Task: estimate the r²SCAN+rVV10 result for the reaction O-SiCl3* + NH3 → O-SiCl2(NH2)* + HCl (co-reactant's ligand exchange; following O-H* + SiCl4 → O-SiCl3* + HCl; the grafted Si is bonded to one O of the surface) on α-cristobalite SiO2(101) with 4.9 single silanols per nm² (1.63 nm² cell).
Answer: Si-N bond length of the newly formed bond in the product 1.70 Å and H-O bond length of the newly formed bond in the product 0.98 Å